Calculated properties

cubic MgSi₂₃ (space group Pm3̄n, No. 223), isolated Al impurity | r2SCAN | heat of solution of Al 0.26 eV | heat of solution of Al at saturation 0.26 eV | change of volume by one atom of Al 7.8 Å³
cubic NiCo₃Si₈ (space group Pm3̄m, No. 221), isolated Al impurity | r2SCAN | heat of solution of Al -0.23 eV | heat of solution of Al at saturation 0.21 eV | change of volume by one atom of Al 3.1 Å³
TiGe (space group Pnma), dilute Al solute | r2SCAN | heat of solution of Al 0.32 eV | heat of solution of Al at saturation 0.51 eV | change of volume by one atom of Al 1.2 Å³
cubic V₈C₇ (space group P4₃32, No. 212), isolated Al impurity | r2SCAN | heat of solution of Al 0.68 eV | heat of solution of Al at saturation 1.07 eV | change of volume by one atom of Al 0.9 Å³